With DFT-r2SCAN, we obtain for a Ga atom (bonded to 5 O; 3.55 Å from the defect) at an O vacancy (charge +2; the missing O was bonded to 3 Ga; nearest metals Ga at 1.8 Å, Ga at 2.0 Å, Ga at 2.4 Å, Ga at 3.2 Å and Ga at 3.2 Å) in amorphous Ga-Zn oxide (Ga:Zn = 5:1) (remark: such values missed their lab check; a learned potential made the glass; the sign means little, as η is near 1) a quadrupole coupling C_Q of ⁷¹Ga of -16.1 MHz and a field-gradient asymmetry η of 0.98.

Calculations on an added N atom (bonded to 3 Ti at 2.00 to 2.29 Å and 2 Zr at 2.16 to 2.39 Å; 1.4 Å outside the electrode's outer plane that the polarization points away from) at interstitial N (1.4 Å outside the electrode's outer plane that the polarization points away from) in a stack of orthorhombic Hf0.5Zr0.5O2 slab between the (111) surfaces of two TiN electrodes, with a further 5.6 O atoms per square nanometre with r2SCAN ΔSCF (remark: atoms' shifts narrowly missed their lab check; one small model of the interface; the oxide has a head-to-head domain wall; includes a wider rearrangement of the stack; atoms move off their sites) yield a core-level N 1s binding energy (from the Fermi level, calibrated to one measured line) of 396.53 eV and a core-level N 1s binding-energy shift (relative to the mean line inside the electrode without the defect) of -0.45 eV.

With r2SCAN+rVV10, we obtain for the etch step (*Si)(*SiH)2SiH + I(g) → (*Si)(*SiH)2Si• + HI(g) (I• taking H) on (110) surface of silicon with every outermost atom terminated by a single hydrogen atom (periodic slab with a lateral area of 1.25 nm²) (remark: without the halogen atom's spin-orbit coupling) a zero-point correction to the adsorption energy before reaction of -0.05 eV and a zero-point correction to the reaction energy (from the separated reactants to the separated products) of -0.07 eV.

With DFT-r2SCAN, we obtain for a Ga atom (bonded to 4 O; 2.91 Å from the defect) at an O vacancy holding one H (charge -1; as H on metal; the missing O was bonded to 1 In and 2 Ga; nearest metals Ga at 1.7 Å, In at 1.8 Å, Ga at 2.1 Å, Ga at 3.0 Å and Ga at 3.5 Å) in amorphous In-Ga-Zn oxide (In:Ga:Zn = 2:3:1) (remark: such values missed their lab check; a learned potential made the glass; the structure isn't a minimum in HSE06; metals trap two of the electrons, and in HSE06 such forms are almost never as stable as charge +1; includes a lasting rearrangement of the glass) a quadrupole coupling C_Q of ⁷¹Ga of 19.5 MHz and a field-gradient asymmetry η of 0.35.

Calculations on gaseous BMe2(hfac) (name: (hexafluoroacetylacetonato)dimethylborane) with G0W0@ωB97X-D3(BJ)//ωB97X-D3(BJ) yield a binding energy of occupied level 1 (counted from the highest, with levels of like energy grouped) of 10.1 eV, a binding energy of occupied level 2 (counted from the highest, with levels of like energy grouped) of 11.7 eV, a binding energy of occupied level 3 (counted from the highest, with levels of like energy grouped) of 12.3 eV, a binding energy of occupied level 4 (counted from the highest, with levels of like energy grouped) of 12.3 eV, a binding energy of occupied level 5 (counted from the highest, with levels of like energy grouped) of 13.4 eV and a binding energy of occupied level 6 (counted from the highest, with levels of like energy grouped) of 13.8 eV.

Calculations on a •N≡Ga3 dangling bond with an added F, near the interface of Al2O3 on GaN(0001) (depth 1.2 Å in the GaN, N-polar (000-1) face against Al2O3, interface 2) with DFT-HSE06 (remark: one site in one model; the passivant doesn't stay bonded at the defect; the defect moves or rebonds away from this site; its depth differs with its charge; this method missed its lab check) yield an isotropic N-14 hyperfine coupling of the atom with the most spin (charge state -1) of 34.2 MHz.

With DD-RSH-CAM, we obtain for a P interstitial (P_i) in Al4Sb3As (space group P-43m, no. 215) (ordered alloy) (remark: the guest may have taken a host atom's site) a distance from the P atom to its nearest neighbour, Al (charge +3) of 2.44 Å.

With rev-vdW-DF2, we obtain for Hf(N(CH3)2)2Cp(NH) adsorbed on Hf/N-terminated HfN(100) a net Bader charge on the adsorbate of -1.08 e, a work function change on adsorption (one adsorbate per 1.54 nm²) of 0.10 eV and a highest harmonic wavenumber of the adsorbate of 3424 cm-1.

With binary-encounter-Bethe (BEB) theory on Hartree-Fock orbitals with an ωB97M-V threshold, we obtain for gaseous MgI (name: magnesium monoiodide) (remark: this method missed its lab check) a peak total electron-impact ionization cross section of 9.50 Å².

Calculations on the band of the Si-O stretch of OH bonded to Si (mixed with the bend of OH bonded to Si; motion of the slab's own bonds; the higher in wavenumber of 2 such; one mode per cell) at the reacting site before the step O-SiMe3* + SiH2(NEt2)2 → O-SiH2(NEt2)* + SiMe3(NEt2) (earlier: SiMe3(NMe2) binds at O-H and loses NMe2 as HNMe2) on Q³ α-cristobalite SiO2(101) surface (4.9 SiOH nm⁻²) (lateral cell size 1.6 nm²) with rev-vdW-DF2 (remark: such values missed their lab check in r2SCAN+rVV10) yield a harmonic wavenumber of 928 cm-1.

Calculations on Be on Al's site next to Ge on Al's site in wurtzite AlN (space group P63mc) (in its lowest form at each charge) with DD-r2SCAN (remark: not checked against measurements) yield a relaxation volume (charge +1, Fermi level at the valence band top) of -1.3 Å³, a relaxation volume (charge +1, Fermi level at the conduction band bottom) of 5.7 Å³, a slope of the formation energy with tensile biaxial strain in the (001) plane (charge +1, Fermi level at the valence band top) of 176 meV/%, a slope of the formation energy with tensile strain under uniaxial stress along [100] (charge +1, Fermi level at the valence band top, minimum over orientations) of 60 meV/% and a slope of the formation energy with tensile strain under uniaxial stress along [100] (charge +1, Fermi level at the valence band top, maximum over orientations) of 66 meV/%.

With DFT-r2SCAN, we obtain for strontium-doped Hf0.75Zr0.25O2 in the polar Pca2_1 phase, Sr on 3.12% of cation sites with compensating V_O on 1.56% of O sites (zero stress, single Hf23Zr8SrO63 SQS, homogeneous polarization switching via Pbcm, O ions crossing the cation planes) (remark: the same calculation in r2SCAN+rVV10 missed its lab check; real films switch at far lower fields) an intrinsic coercive field from the path's steepest slope (forward) of 18.1 MV/cm and an intrinsic coercive field from the path's steepest slope (backward) of 18.0 MV/cm.

Calculations on the surface reaction NH2* + O* → NH* + OH* on the Si-terminated Mo5Si3(110) surface with RPBE//rev-vdW-DF2 yield an activation barrier from the separately adsorbed reactants of 1.85 eV.

With ωB97M-V//r2SCAN+rVV10, we obtain for the ligand transfer F* + PCl3 → Cl* + PFCl2, which hands Cl to a top Li atom (originally bonded to 5 F) on (100)-oriented LiF surface (lateral cell area of 1.18 nm²) (remark: not checked against measurements) an adsorption energy before reaction (negative if bound) of -0.43 eV and a reaction energy (from the separated reactants to the separated products, in the surface's lowest form found) of -0.09 eV.

Calculations on Zr diffusion along the Σ13 (320)[001] symmetric tilt grain boundary in fcc Cu with DFT-r2SCAN (remark: this method missed its lab check) yield a segregation energy from its most stable site in bulk Cu (negative if bound) of -1.29 eV.

With DD-PBE0 on HSE06 geometries, we obtain for the F–Hf complex (FO–HfGe) in α-quartz GeO2 (space group P3121, no. 152) (charge 0, spin 1/2, about C1 symmetry, nucleus: O with 2 Ge at 1.74 to 1.75 Å, 3.37 Å from the atom with the most spin) (remark: this charge is never the stable one) an isotropic ¹⁷O hyperfine coupling a of -11.2 MHz, an axial ¹⁷O hyperfine coupling b (A∥ = a + 2b) of -1.09 MHz, a quadrupole coupling eQVzz/h of ¹⁷O of -7.23 MHz and a net spin on the atom (in its Voronoi cell) of 0.017 electrons.

Calculations on an O atom (neighbours Zn at 2.01 Å (which has 4 O), Zn at 2.06 Å (4 O), In at 2.21 Å (5 O), In at 2.22 Å (5 O)) in amorphous InGaZnO4 (cooled at 270 K/ps) (defect-free, quenched sample 8, 1 eV broadening, energy scale calibrated to ZnO's measured peak) with r2SCAN with half a core hole (remark: not checked against measurements; a learned potential made the glass) yield a peak cross-section of the O K-edge absorption (1st of 3 peaks) of 1.44 Mb, a peak cross-section of the O K-edge absorption (2nd of 3 peaks) of 0.78 Mb and a peak cross-section of the O K-edge absorption (3rd of 3 peaks) of 0.59 Mb.

Calculations on the Al–Al complex (AlSi–AlSi) in sinoite (Si2N2O) (charge +1, spin 3/2, about C1 symmetry, nucleus: N with 2 Si at 1.77 Å and 1 Al at 1.90 Å, 2.88 Å from the atom with the most spin) with r2SCAN on HSE06 geometries yield a quadrupole coupling eQVzz/h of ¹⁴N of 3.53 MHz and a net spin on the atom (in its Voronoi cell) of 0.640 electrons.

With DFT-r2SCAN, we obtain for Sc on Si's site next to Ti on Si's site in 4H-SiC (space group P63mc) (4H polytype, charge -1, on the Si site with 4 C at 1.88 to 1.89 Å, atom: C with 2 Si at 1.81 to 1.82 Å, 1 Ti at 1.92 Å and 1 Sc at 2.10 Å, 1.9 Å from the defect) a Bader charge of C (ground state) of -2.33 e and a change in the Bader charge of C (from the perfect crystal) of 0.40 e.

With r2SCAN+rVV10, we obtain for a wurtzite-type Al0.67Sc0.33N(0001) capacitor with Ti-terminated TiN(111) electrodes at zero bias (8 cation planes thick, ordered alloy with zigzag chains of the rarer cation, rock-salt TiN strained to fit the film, abrupt single-domain model, with 1 N removed and 1 O added for each outermost cation at its top interface, polarized away from the top interface, planes counted from the interface that the polarization points away from) (remark: not checked against measurements; the electrode is strained by up to 5.6%) a density of states at the Fermi level in cation plane 1 of 0.082 per eV per cation, a density of states at the Fermi level in cation plane 2 of 0.0055 per eV per cation, a density of states at the Fermi level in cation plane 3 of 0.00087 per eV per cation, a density of states at the Fermi level in cation plane 4 of 0.00013 per eV per cation, a density of states at the Fermi level in cation plane 5 of 0.00021 per eV per cation and a density of states at the Fermi level in cation plane 6 of 0.00090 per eV per cation.

Calculations on orthorhombic antipolar HfO2 (space group No. 61, Pbca) containing aluminum on 6.25% and vanadium on 6.25% of its cation sites (relaxed lattice parameters and positions (zero stress), one Hf28Al2V2O64 SQS, no configurational averaging) with r2SCAN+rVV10 yield a mean Bader charge of Al of 2.60 e, a mean Bader charge of Hf of 2.73 e, a mean Bader charge of V of 2.34 e and a mean Bader charge of O of -1.35 e.

With DFT-PBEsol, we obtain for polar orthorhombic (Pca21) Hf0.5Zr0.5O2 with Gd on 6.25% of the cation sites, Ge on 3.12% of the cation sites and compensating vacancies on 1.56% of the O sites (stress-free, one quasi-random Zr15Hf14Gd2GeO63 cell, single domain, axis 1 the long one and 3 along the polarization as counted from fluorite) (remark: not checked against measurements) an elastic constant C44 of 66 GPa, an elastic constant C55 of 61 GPa and an elastic constant C66 of 104 GPa.

Calculations on O_i point defect near the interface of a-HfO2 on a-Al2O3 (interface 1, depth 1.7 Å into a-Al2O3, CN(Al) = 2 and CN(Hf) = 1 for charge +2, CN(Al) = 3 for charge -2) with DFT-r2SCAN (remark: one site in one model; includes a wider rearrangement of the stack; its depth differs with its charge; the same calculation in HSE06 missed its lab check) yield an effective correlation energy U (charge -1) of -0.39 eV.

Calculations on subsurface F interstitial at the Al-terminated NiAl(100) surface (areal fluorine concentration 1.5 nm⁻², lowest-energy configuration with the atom 2.15–4.3 Å below the surface) with r2SCAN+rVV10 on rescaled rev-vdW-DF2 geometries (remark: the same calculation in rev-vdW-DF2 missed its lab check on pure metals) yield an energy relative to F on the surface of 5.28 eV.